r²SCAN ΔSCF on r²SCAN+rVV10 geometries run on hydroxylated w-ZnO(0001) with a bridging OH coverage of 5.6 nm⁻², surface Zn atom (bonded to 4 O; 1.2 Å below the adsorbate-free surface's top heavy atom; one of 3 alike) beside the adsorbed product of the step O-H* + InMe2(dmp) → O-InMe(dmp)* + CH4 (dmp = 3-dimethylaminopropyl), surface coverage 0.92 nm⁻² (remark: its lab check passed, but had no case like this; the slab has an unscreened polarization field; the slab's own field lowers the top's lines by roughly 0.2 eV against the substrate's; the product may have lower forms) finished: XPS chemical shift of Zn 2p3/2 from the substrate component = 0.59 eV, initial-state Zn 2p3/2 chemical shift referenced to the substrate signal = 0.41 eV
HSE06 ΔSCF on r²SCAN+rVV10 geometries run on α-cristobalite SiO2(101) with 4.9 single silanols per nm², Zn atom (in C6H18SbSi2Zn; bonded to Sb, and to O of the surface) of the adsorbed product of the step O-ZnCl* + Sb(SiMe3)3 → O-Zn(Sb(SiMe3)2)* + SiMe3Cl (earlier: ZnCl2 binds at O-H and loses Cl as HCl), coverage 0.61 per nm² (remark: not checked against measurements; the product may have lower forms; less sure, as electrons probably drifted into a level that the hole pulls down) finished: zinc 2p3/2 core-electron binding energy shift (ΔCEBE) from Zn bonded to 2 Cl in gaseous ZnCl2 = -2.88 eV